Calculated properties

HgCd3SSe2Te [Cm] | rVV10 (remark: doubtful: it includes the strain energy of another functional's geometry) | ΔHf -0.43 eV per atom